1. (110)-oriented Hf3Zn2 surface (P4/mmm), 4.6 Å thick film: HSE06 hybrid DFT work function Φ 4.24 eV